{"formula": "CdTe", "sg": "P42/mnm", "lab value": "CdTe (F-43m): density = 6 g/cm³ (300 K); CdTe (ZnS type, F-43m): cohesive energy = 99 kcal/mol, or 2.15 eV per atom (atomization enthalpy at 298 K, thermochemical cycle)", "xc": "r2SCAN+rVV10", "mass density [g/cm³]": 5.47, "cohesive energy (E_coh) [eV per atom]": 2.38}
{"formula": "Ni5Te4", "sg": "Pmm2", "xc": "r2SCAN, from the Fermi surface", "average plasma frequency [eV]": 2.95}
{"formula": "Pd3Se4", "sg": "C2/m", "xc": "r2SCAN+rVV10", "bulk elastic modulus [GPa]": 88}
{"formula": "Sb₂Te₅", "sg": "R3̄m, no. 166", "xc": "optB86b-vdW", "net magnetic moment μ [Bohr magnetons per atom]": 0.00}
{"formula": "TiBeSi (titanium beryllium silicide)", "sg": "P6₃/mmc, no. 194", "xc": "r²SCAN", "bulk elastic modulus [GPa]": 142}
{"formula": "intermetallic Li₂La₂Pr₄Ga", "sg": "Amm2, no. 38", "xc": "r²SCAN", "remark": "4f moments left out; the magnetic order is undecided", "net magnetic moment μ [Bohr magnetons per atom]": 0.00}
{"formula": "Ti₄ON₄", "sg": "I4/m, no. 87", "case": "(130) slab", "xc": "r²SCAN", "work function [eV]": 3.27}
{"formula": "rutile TaO₂", "xc": "r2SCAN, from the optical spectrum", "intraband plasma frequency [eV]": 4.97}